Calculated properties

harmonic transition-state theory on RPBE//rev-vdW-DF2 run on conversion of adsorbed N2H4 to adsorbed NH2NH plus adsorbed hydrogen on Ru(0001) covered beforehand by 2.9 TMM per nm², 1.02 nm² cell, tmm: trimethylenemethane (remark: any barrier to entering the layer is left out) finished: log10 of the reactive sticking coefficient at 300 °C, neglecting site blocking by the layer = -16.6
harmonic transition-state theory on RPBE//rev-vdW-DF2 run on the reaction Rh(Me-amd)(CO)2* → Rh(Me-amd)(CO)* + CO* on Rh(111) precovered with 10.2 Si per nm², 1.57 nm² cell, Me-amd: N,N'-dimethylacetamidinate (remark: the barrier may be too high, as the path starts above the reactants' lowest state; may be too fast, as any rise to the separated fragments isn't counted) finished: reactive sticking coefficient at 300 °C (log10) = -0.2
harmonic transition-state theory on r2SCAN+rVV10//rev-vdW-DF2 run on CH3OH(ads) → CH2OH(ads) + H(ads) on Mo(321) at a PhEt precoverage of 1.2 nm⁻², 1.67 nm² cell, PhEt: ethylbenzene (remark: the same calculation in rev-vdW-DF2 missed its lab check on clean surfaces' barriers; any barrier to entering the layer is left out) finished: log10 of the reactive sticking coefficient at 300 °C, neglecting site blocking by the layer = -0.2